First-principles data

compound	symmetry	theory	result
RaPbI₄	C2/m	r²SCAN+rVV10 shifted to the HSE06 gap	principal refractive index at 589 nm (22° from a) 2.18; refractive index at 589 nm at 10° to the c axis 2.24; b-axis refractive index at 589 nm 2.28
C2H8CdCl3N	P21/c	r²SCAN+rVV10 shifted to the HSE06 gap	RI (589 nm, ⊥ bc plane) 1.70; b-axis refractive index at 589 nm 1.71; n_c(589 nm) 1.73
CsCeTeCl2	Cmcm	r²SCAN+rVV10 shifted to the HSE06 gap	refractive index along the a axis at 589 nm 2.14; b-axis refractive index at 589 nm 1.86; n_c(589 nm) 2.14
Re2O5(SO4)2	Pba2	r²SCAN+rVV10 shifted to the HSE06 gap	refractive index along the a axis at 589 nm 2.02; b-axis refractive index at 589 nm 2.07; n_c(589 nm) 1.93
MgZnO₂	R3̄m	r²SCAN shifted to the HSE06 gap	ordinary refractive index at 589 nm 1.87; n_c(589 nm) 2.15
RbCd(CO₃)F	P6̄c2	r²SCAN shifted to the HSE06 gap	ordinary refractive index at 589 nm 1.65; n_c(589 nm) 1.53
Sr2Ag2TeSeF2	P4mm	r²SCAN shifted to the HSE06 gap	ordinary refractive index at 589 nm 2.64; n_c(589 nm) 2.54
BaLu₂Si₃O₁₀	P2₁/m	r²SCAN shifted to the HSE06 gap	b-axis refractive index at 589 nm 1.74; refractive index at 589 nm at 44° to the c axis 1.75; principal refractive index at 589 nm (27° from a) 1.76
AgMn₂InSe₄	I4̄2m	r²SCAN+rVV10 shifted to the HSE06 gap	ordinary refractive index at 589 nm 2.83; n_c(589 nm) 2.86
YAc(BO₃)₂	C2/c	r²SCAN shifted to the HSE06 gap	refractive index at 589 nm at 32° to the c axis 1.76; principal refractive index at 589 nm (51° from a) 1.83; b-axis refractive index at 589 nm 1.84
RbInPo₂	I4/mcm	r²SCAN+rVV10 shifted to the HSE06 gap	ordinary refractive index at 589 nm 3.57; n_c(589 nm) 4.00
KZnPuTe3	Cmcm	r²SCAN+rVV10 shifted to the HSE06 gap	refractive index along the a axis at 589 nm 3.60; b-axis refractive index at 589 nm 2.64; n_c(589 nm) 2.99